{"formula": "FePdNi2", "sg": "I4/mmm", "xc": "PBEsol", "magnetic moment [Bohr magnetons per atom]": 1.09}
{"formula": "L10 NiCu", "sg": "P4/mmm", "case": "(110)-oriented surface, 3.5 Å thick", "xc": "WC", "E_surf [J/m2]": 2.52}
{"formula": "Al6AsP2Sb3", "sg": "P31m", "xc": "PBEsol", "remark": "doubtful: the gap is so narrow that the bands may be inverted", "hole effective mass (harmonic mean over directions) [m_e]": 0.257}
{"formula": "CdZnO2", "sg": "P3m1", "case": "(11-20)-oriented surface, 6.9 Å thick", "xc": "PBE+D3(BJ)", "CBM depth below vacuum [eV]": 4.92}
{"formula": "Fe3CoNi2", "sg": "C2/m", "case": "(010) surface, 3.6 Å film", "xc": "PBE", "electron work function [eV]": 4.60}
{"formula": "Ga2Al4PAs5", "sg": "Cm", "case": "neutral Al vacancy defect (site 4 of 4), simulation box of 36 atoms", "xc": "r2SCAN", "remark": "doubtful", "total magnetic moment per cell [Bohr magnetons]": 0.260, "largest atomic spin magnetic moment [Bohr magnetons]": 0.043}
{"formula": "Pt2Ni2GeSi3", "sg": "Pm", "case": "neutral Pt vacancy defect (site 2 of 2), relative to the pure elements, supercell of 32 atoms", "xc": "PW91", "remark": "doubtful: it includes the strain energy of another functional's geometry", "defect formation enthalpy ΔHf [eV]": 1.53}
{"formula": "GeO", "sg": "P4/nmm", "case": "neutral O vacancy defect, simulation box of 32 atoms", "xc": "HSE06@PBE", "computed widest band gap in the vicinity of the Fermi level [eV]": 0.674, "computed highest occupied to lowest unoccupied eigenvalue gap [eV]": 0.674}
{"formula": "high quartz (SiO2)", "xc": "HSE06", "computed band gap [eV]": 7.34, "lab value": "SiO2 (amorphous, fused silica): band gap 9.0 eV (298 K)"}
{"formula": "BiSbSeTe2", "sg": "R3m", "case": "sheet, 2 layers", "xc": "PBE+D3(BJ)", "remark": "doubtful", "ionization potential [eV]": 4.96}
{"formula": "WGeSi", "case": "slab model of the (001) surface, film thickness ca. 12 Å, Miller indices {110} in the underlying tetragonal lattice, Pt substitution at the outermost Ge positions", "xc": "r2SCAN", "density of electronic states g(E) within roughly 0.2 eV on either side of the Fermi level [states/eV per atom]": 0.532}
{"formula": "InGaS2", "sg": "P-3m1", "case": "ultrathin sheet, 3L", "xc": "PBE+D3", "remark": "doubtful", "CBM depth below vacuum [eV]": 4.76}
{"formula": "TiTaSi2", "sg": "Immm", "case": "(100)-oriented surface, 3.6 Å thick", "xc": "PBE", "electron work function [eV]": 3.66}
{"formula": "InCu3O2", "sg": "R-3m", "case": "(0001)-oriented surface, 9.7 Å thick", "xc": "RPBE", "remark": "doubtful: it includes the strain energy of another functional's geometry", "E_surf [J/m2]": 0.13}
{"formula": "ScAlN2", "sg": "R3m", "case": "(11-20)-oriented surface, 9.7 Å thick", "xc": "PET-OMat-S (machine-learned potential)", "E_surf [J/m2]": 1.35}
{"formula": "rock salt NaF", "case": "S substitutional on F, 1 of 16 replaced", "xc": "PBEsol", "energy of substitution [eV]": 6.50}
{"formula": "NaCuSe", "sg": "P4/nmm", "case": "(100)-oriented surface, 4.0 Å thick", "xc": "PBE+D4", "ionization potential [eV]": 2.74}
{"formula": "Ga2TeSe", "sg": "R3m", "case": "sheet, 1 layer", "xc": "r2SCAN+D3(BJ)", "mean NN distance [Å]": 2.497, "height difference Δz between the highest and lowest atoms [Å]": 4.836, "cell length a [Å]": 3.919}
{"formula": "cubic Ag2O", "sg": "Pn-3m", "case": "(111) surface, 11.1 Å film", "xc": "LAK", "computed direct gap Eg,dir [eV]": 0.632, "lab value": "bulk Ag2O (Pn-3m): band gap 1.2 eV (300 K)"}
{"formula": "SnGe4SeTe4", "sg": "Cm", "case": "neutral antisite Sn on the Ge sublattice (site 2 of 4), simulation box of 30 atoms", "xc": "HSE06", "computed widest band gap in the vicinity of the Fermi level [eV]": 0.794, "computed highest occupied to lowest unoccupied eigenvalue gap [eV]": 0.794}
{"formula": "Ti3ZrO8", "sg": "Pmm2", "case": "neutral Zr vacancy defect, relative to the pure elements, supercell of 48 atoms", "xc": "PBEsol", "defect formation enthalpy ΔHf [eV]": 13.32}
{"formula": "Ga6As5N", "sg": "P31m", "xc": "LDA", "computed band gap [eV]": 0.00}
{"formula": "B2 NiAl", "case": "Hg substitutional on Al, 1 of 16 replaced", "xc": "PET-MAD-S 1.6 (machine-learned potential)", "energy of substitution [eV]": 2.11}
{"formula": "γ-TiCu", "case": "(110)-oriented surface, 8.8 Å thick", "xc": "PET-OMat-S (machine-learned potential)", "E_surf [J/m2]": 1.84}